Simulation summary

Mo(110)-(2×1)-O (θ = 1/2, 3-fold hollow sites), C atom (bonded to 2 H, C and Al; C-C 1.53 Å, C-Al 1.97 Å) of intact adsorbed AlEt3, surface concentration Γ = 0.89 nm⁻² by RPBE ΔSCF on r2SCAN+rVV10 geometries (remark: not checked against measurements; at best metastable, as a reacted form is lower) -> core-level C 1s binding-energy shift (relative to C bonded to 2 H, C and Al in gaseous AlEt3, after adding the adsorbate-free surface's work function) -1.15 eV
gas-phase dissociative ionization e⁻ + ScHEt2 → ScHEt⁺ + C2H5 + 2 e⁻ by B2GP-PLYP-D3(BJ)//ωB97X-D3(BJ) (remark: not checked against measurements) -> thermochemical threshold energy at 0 K 8.76 eV
[11̄0](111) symmetrical tilt boundary in rutile-type TiO₂ by DFT (PBEsol) (remark: from thin grains and few k-points, so it can be tenths of an eV off; the two grains' band edges are offset, which narrows the gap; may depend on the cell's size) -> theoretical band gap 1.83 eV
nickel monosilicide (NiSi) (#62), freestanding 1.17-nm-thick (010)-oriented thin film, 7 monolayers by RPBE on rescaled r2SCAN geometries (remark: not checked against measurements) -> excess energy over the bulk crystal (0 K) 0.214 eV/atom, excess energy per nominal surface area (0 K) 1.64 J/m²
OH-terminated amorphous InGaZnO₄ (6.9 OH nm⁻²), surface Ga atom (bonded to 4 O, and to O of the adsorbate; 2.6 Å below the adsorbate-free surface's top heavy atom) beside intact adsorbed EtOH, surface concentration Γ = 0.86 nm⁻² by r2SCAN ΔSCF on r2SCAN+rVV10 geometries (remark: its lab check passed, but had no case like this; one small patch, and a learned potential made the glass; the surface is metastable, as it has a lower form) -> core-level Ga 2p3/2 binding-energy shift (relative to the substrate's own line) 0.49 eV, initial-state part of the Ga 2p3/2 shift (relative to the substrate's own line) 0.15 eV, final-state (screening) part of the Ga 2p3/2 shift (relative to the substrate's own line) 0.34 eV
the gas-phase ligand exchange WO2Cl2 + AlH3 → WH(O)2Cl + AlH2Cl by ωB97X-D3(BJ) -> reaction entropy at 298 K and 1 bar 22.9 J/(mol K), zero-point contribution to the reaction enthalpy 5.0 kJ/mol
dissociative electron ionisation of isolated GeF₄(PH₃) (products: GeF₄, PH₃⁺, 2 e⁻) by B2GP-PLYP-D3(BJ)//ωB97X-D3(BJ) (remark: not checked against measurements) -> thermochemical threshold energy at 0 K 9.79 eV
Si(111), with one H on each top Si atom, after adsorbing 1.7 HCl per nm², removal of one surface atom as SiH2(g), 1.15 nm² cell by r2SCAN+rVV10 (remark: not checked against measurements; a rebuilt layer, which a real surface needn't reach; an upper bound) -> removal energy (at the easiest site found, with any ligands taken from the surface) 4.55 eV
low quartz (silica), C_Si-B_Si associate, most stable geometry for each charge state by r2SCAN meta-GGA (remark: the pair may not be bound; its two charges lie on unlike sites or axes; not checked against measurements) -> transition level above valence band (0/-1) 2.30 eV, pressure coefficient of the transition level's height above the valence band (0/-1) -206 meV/GPa, pressure coefficient of the transition level's depth below the conduction band (0/-1) 299 meV/GPa
antiperovskite Sc₃SnC, r²SCAN geometry by HSE06 hybrid DFT -> mean Fermi velocity 4.32 ×10⁵ m/s
wurtzite GaN alloyed with Mg and Si at 16.7% and 16.7% of the cation sites, respectively, (0001) film, +2% biaxial strain, one Ga₃₂Mg₈Si₈N₄₈ SQS by r2SCAN+rVV10 -> effective coordination number of Ga 3.9, mean bond length of Ga 1.955 Å, effective coordination number of Mg 3.9, mean bond length of Mg 2.059 Å, effective coordination number of Si 3.9, mean bond length of Si 1.785 Å
Mo on Te's site in free-standing monolayer 2H-MoTe2 by dielectric-dependent range-separated hybrid r2SCAN (remark: such values missed their lab check) -> transition level above valence band (+2/+1) -0.17 eV, transition level below conduction band (+2/+1) 2.07 eV, transition level relative to the vacuum level (+2/+1) -5.57 eV, transition level above valence band (+1/0) 0.56 eV, transition level below conduction band (+1/0) 1.35 eV, transition level relative to the vacuum level (+1/0) -4.84 eV
atomic silicon adsorbed on Al-terminated Al₃Ti(110) by RPBE//rev-vdW-DF2 (remark: the same calculation in rev-vdW-DF2 missed its lab check) -> formation energy (against SiH4(g) and H2(g)) -0.10 eV
LaPd (#63), (110)-oriented single crystal, current in the (110) plane at 90° to [001], completely diffuse boundary scattering at the surfaces by r2SCAN + a Boltzmann size-effect model (remark: not checked against measurements; its bulk resistivity comes from a calculation that missed its lab check) -> thin-film resistivity at 295 K (5 nm thick) 44.2 μΩ cm, thin-film resistivity at 295 K (10 nm thick) 36.8 μΩ cm, thin-film resistivity at 295 K (20 nm thick) 33.1 μΩ cm
the gas-phase dissociative ionization e⁻ + TiCpF3 → TiF3 + Cp⁺ + 2 e⁻ by PBE0-D3(BJ)//ωB97X-D3(BJ) (remark: not checked against measurements) -> thermochemical threshold energy at 0 K 11.30 eV
SiH₂I adsorbed on the Cu (111) facet by optB88-vdW//rev-vdW-DF2 (remark: the same calculation in rev-vdW-DF2 missed its lab check) -> formation energy (against SiH4(g), HI(g) and H2(g)) -1.72 eV
clean Rh(111), N atom (bonded to 2 C and Hf) of intact adsorbed Hf(NMe2)4, surface concentration Γ = 1.01 nm⁻² by PBEsol ΔSCF on r2SCAN+rVV10 geometries (remark: not checked against measurements; the hole is probably overscreened in this small cell; a charge-transfer final state, so the main line may lie higher) -> core-level N 1s binding-energy shift (relative to N bonded to 2 C and Hf in gaseous Hf(NMe2)4, after adding the adsorbate-free surface's work function) 0.20 eV
Al₂O₃ on In₃GaZn₂O₈ (both amorphous), mean line of the regular O atoms inside the amorphous In3GaZn2O8 in a stack by PBEsol ΔSCF on HSE06 geometries (remark: one small model of the interface) -> core-level O 1s binding energy (from the valence band maximum of amorphous In3GaZn2O8, calibrated to one measured line) 528.94 eV
alpha-quartz germanium dioxide, V_Ge center, charge -4, atom: Ge with 5 O at 1.78 to 1.92 Å and 1 Ge at 2.69 Å, 1.9 Å from the defect by r2SCAN ΔSCF (remark: such values missed their lab check) -> final-state (screening) part of the Ge 2p shift (relative to the perfect crystal) -0.09 eV
amorphous Ga-Zn-O with Ga:Zn = 1:2, Zn atom (neighbours O at 1.90, 1.93, 2.05 and 2.24 Å; nearest metal Ga at 3.17 Å; 2.8 Å from the defect) at interstitial H (charge 0; as H on metal; nearest metals Zn at 1.9 Å, Zn at 1.9 Å, Zn at 2.8 Å, Ga at 2.9 Å and Ga at 3.4 Å) by LAK on r2SCAN geometries (remark: a learned potential made the glass; the structure isn't a minimum in HSE06; the isotropic part lacks core polarization; this form is never the stable one in HSE06) -> isotropic ⁶⁷Zn hyperfine coupling -5.1 MHz, principal ⁶⁷Zn hyperfine value (smallest in size) -4.9 MHz, principal ⁶⁷Zn hyperfine value (middle in size) -5.0 MHz, principal ⁶⁷Zn hyperfine value (largest in size) -5.2 MHz
reaction SiH4* → SiH3* + H* on Si-terminated tetragonal MoSi2(112) precovered with 4.0 N(CH3)2 per nm², surface cell area 1.24 nm² by r2SCAN+rVV10//rev-vdW-DF2 (remark: the same calculation in rev-vdW-DF2 missed its lab check on clean surfaces' barriers; the saddle has no imaginary mode on a rigid slab) -> activation barrier from the adsorbed reactant 0.85 eV, energy of the transition state relative to the gas-phase reactant 0.60 eV, energy of the transition state less that on the clean surface, both relative to the gas 0.44 eV
the reaction NH2* + O* → NH* + OH* on Si-terminated PtSi(011) (axes b < a < c) by RPBE//rev-vdW-DF2 (remark: the surface itself rearranges) -> activation barrier from the separately adsorbed reactants 0.46 eV
InEt3 adsorbed on hydroxylated α-Al2O3(0001), with 15.3 bridging OH per nm², coverage 0.73 per nm², intact by r2SCAN+rVV10 -> net Bader charge on the adsorbate -0.04 e, vacuum level shift on adsorption 0.48 eV
defect complex of an oxygen vacancy and an added fluorine atom near the a-SiO₂/a-InGaZnO₄ heterointerface, a-InGaZnO₄ side of interface 1, d = 0.8 Å by r2SCAN meta-GGA (remark: one site in one model; not checked against measurements) -> binding energy (positive if bound) relative to a free F atom (charge +1 before and after) 6.99 eV
interstitial H at the coincidence interface of tetragonal MoSi2(110) with Ta-terminated WC-type TaN(0001), one solute atom per 0.71 nm², matched at 4:9 surface cells, rotated by 0.1°, TaN strained by 2.8% and 2.5% by RPBE (remark: not checked against measurements; an idealized interface, with no sites tried inside the TaN) -> segregation energy from an interstitial site in bulk MoSi2 (negative if bound) (most stable site) -1.06 eV
amorphous indium gallium zinc oxide with an atomic ratio of In:Ga:Zn = 3:1:1, O atom (neighbours Ga at 1.89 Å (which has 5 O), In at 2.03 Å (4 O), In at 2.17 Å (5 O); 2.61 Å from the defect) at an O vacancy (charge +2; the missing O was bonded to 4 In; nearest metals In at 2.4 Å, Ga at 2.4 Å, In at 2.6 Å, In at 2.7 Å and In at 2.7 Å), broadening width 1 eV, energies corrected to reproduce the experimental peak in ZnO by r2SCAN with a full core hole (remark: such values missed their lab check; a learned potential made the glass; the structure isn't a minimum in HSE06) -> onset of the O K-edge absorption (where the cross-section reaches 0.25 Mb) 531.51 eV, centroid of the O K-edge absorption (over 528 to 548 eV) 538.24 eV, peak energy of the O K-edge absorption (1st of 4 peaks) 533.9 eV, peak energy of the O K-edge absorption (2nd of 4 peaks) 538.2 eV, peak energy of the O K-edge absorption (3rd of 4 peaks) 541.7 eV, peak energy of the O K-edge absorption (4th of 4 peaks) 547.2 eV
monoclinic P21/c Hf₀.₅Zr₀.₅O₂ with 3.12% cation-site Mg doping and 1.56% of O sites vacant for charge compensation, in-plane lattice fixed to the polar phase's (001) plane at -1% biaxial strain, most stable orientation of this phase, one Zr₁₆Hf₁₅MgO₆₃ special quasirandom structure by HSE06 on r2SCAN+rVV10 geometries (remark: not checked against measurements) -> highest filled level relative to the polar Pca21 film's (aligned at the anions) -0.08 eV, lowest empty level relative to the polar Pca21 film's (aligned at the anions) 0.10 eV
interstitial H in amorphous In-Zn-O with an In/Zn atomic ratio of 1/5, 150-atom model no. 3 by r2SCAN + transition-state theory (remark: a learned potential made the glass; the activation energy is too high, to judge by measurements) -> activation energy of the defect's diffusivity (charge +1, 100 to 400 °C) 1.11 eV, log10 of the diffusivity's Arrhenius prefactor in cm²/s (charge +1, 100 to 400 °C) -1.4
an isolated pair of neutral Y and Hf atoms, lowest electronic state found, relative to the separate atoms by scalar-relativistic PBE0 (remark: not checked against measurements; lacks spin-orbit coupling, which matters here) -> interaction energy (1.8 Å apart) 5.070 eV, interaction energy (2 Å apart) 0.822 eV, interaction energy (2.2 Å apart) -0.794 eV, interaction energy (2.4 Å apart) -1.293 eV
zinc oxide (ZnO), Ag_Zn center by DD-RSH-CAM -> distance from the Ag atom to its nearest neighbour, O (charge +1) 2.09 Å, displacement of the Ag atom from the lattice site (charge +1) 0.11 Å, distance from the Ag atom to its nearest neighbour, O (charge 0) 2.05 Å, displacement of the Ag atom from the lattice site (charge 0) 0.02 Å, distance from the Ag atom to its nearest neighbour, O (charge -1) 2.27 Å, displacement of the Ag atom from the lattice site (charge -1) 0.13 Å
isolated HfO₂(010) slab of 4 cation layers cleaved from the bulk polar orthorhombic Pmn21 phase, indexed with a = 3.4 Å, b = 5.1 Å, c = 3.8 Å, no adsorbates by HSE06 on r2SCAN+rVV10 geometries (remark: not checked against measurements; the k-mesh can miss a band edge) -> ionisation energy (mean of both faces) 8.99 eV, electron affinity (mean of both faces) 3.05 eV, theoretical band gap (counting any surface states) 5.94 eV
gaseous Ta(NEt)Br3, name: tribromo(ethylimido)tantalum by ωB97M-V//ωB97X-D3(BJ) (remark: not checked against measurements) -> vertical ionization energy 9.59 eV, adiabatic ionization energy 9.09 eV, vertical electron affinity 1.12 eV, adiabatic electron affinity 1.47 eV, anion vertical detachment energy 1.94 eV